First-principles data

r²SCAN-D4//ωB97X-D3(BJ) run on the gas-phase dissociative electron attachment e⁻ + CH3CF2CH3 → CH3CF2 + CH3⁻, parent molecule: 2,2-difluoropropane (remark: not checked against measurements) finished: thermochemical onset at 0 K = 3.82 eV
ωB97M-V//ωB97X-D3(BJ) run on ionizing electron–ZrH3(SH) collision in the gas phase that yields the ZrH3 cation, a neutral SH fragment and 2 free electrons (remark: not checked against measurements) finished: thermochemical onset at 0 K = 11.41 eV
CCSD(T)//ωB97X-D3(BJ) run on gas-phase dissociative electron attachment e⁻ + SnH2(OMe)2 → SnH2(OMe)⁻ + OCH3 (remark: not checked against measurements) finished: thermochemical onset at 0 K = 1.25 eV
r²SCAN-D4//ωB97X-D3(BJ) run on gas-phase DEA channel B(CF3)3 + e⁻ → B(CF3)2⁻ + CF3 (remark: not checked against measurements; a ground state's spin is unsure) finished: thermochemical onset at 0 K = 1.72 eV
ωB97M-V//ωB97X-D3(BJ) run on reaction WH6(g) + e⁻ → WH5⁻(g) + H(g) (remark: not checked against measurements) finished: thermochemical onset at 0 K = 1.20 eV
B2GP-PLYP-D3(BJ)//ωB97X-D3(BJ) run on gas-phase dissociative ionization e⁻ + MoCp(allyl)(CO) → MoCp(allyl) + CO⁺ + 2 e⁻ (remark: not checked against measurements; a ground state's spin is unsure) finished: thermochemical onset at 0 K = 16.25 eV
ωB97M-V//ωB97X-D3(BJ) run on the gas-phase dissociative electron attachment e⁻ + WH2Cl3 → WHCl3⁻ + H (remark: not checked against measurements; a structure keeps a stray imaginary mode) finished: thermochemical onset at 0 K = 0.19 eV
r²SCAN-D4//ωB97X-D3(BJ) run on the gas-phase ion-pair formation e⁻ + HfF(NH3) → HfF⁻ + NH3⁺ + e⁻ (remark: not checked against measurements) finished: thermochemical onset at 0 K = 10.63 eV
CCSD(T)//ωB97X-D3(BJ) run on the gas-phase dissociative ionization e⁻ + WH2Cl2 → WH2Cl + Cl⁺ + 2 e⁻ (remark: not checked against measurements) finished: thermochemical onset at 0 K = 17.31 eV
PBE0-D3(BJ)//ωB97X-D3(BJ) run on O-atom loss on electron ionization of gaseous ZrOI (products: ZrI⁺ + O + 2 e⁻) (remark: not checked against measurements) finished: thermochemical onset at 0 K = 14.13 eV
B2GP-PLYP-D3(BJ)//ωB97X-D3(BJ) run on gas-phase dissociative ionization e⁻ + Mo(MeCp)(NO) → Mo(MeCp)⁺ + NO + 2 e⁻ (remark: not checked against measurements; a ground state's spin is unsure; spin-contaminated) finished: thermochemical onset at 0 K = 8.77 eV
r²SCAN-D4//ωB97X-D3(BJ) run on gas-phase dissociative ionization e⁻ + Si(NEt2)(OMe)2 → Si(OMe)2⁺ + NEt2 + 2 e⁻ (remark: not checked against measurements) finished: thermochemical onset at 0 K = 10.23 eV
r²SCAN-D4//ωB97X-D3(BJ) run on O-atom loss on electron ionization of gaseous COF2 (products: CF2⁺ + O + 2 e⁻) (remark: not checked against measurements) finished: thermochemical onset at 0 K = 18.00 eV
PBE0-D3(BJ)//ωB97X-D3(BJ) run on gas-phase dissociative ionization e⁻ + ZnMe(dmp) → Zn(dmp) + CH3⁺ + 2 e⁻, dmp: 3-dimethylaminopropyl (remark: not checked against measurements) finished: thermochemical onset at 0 K = 13.06 eV
ωB97M-V//ωB97X-D3(BJ) run on WOCl4⁻ + AsH3⁺ ion-pair channel of gas-phase WOCl4(AsH3) under electron impact (remark: not checked against measurements; far from the other functionals) finished: thermochemical onset at 0 K = 6.19 eV
r²SCAN-D4//ωB97X-D3(BJ) run on gas-phase DEA channel Mo(CO)(NH3) + e⁻ → Mo(NH3)⁻ + CO (remark: not checked against measurements) finished: thermochemical onset at 0 K = 1.31 eV